Computed values

According to MACE-MPA-0 (machine-learned potential), SnBa2Te3 (space group P-3m1) has an incompressibility of 31 GPa.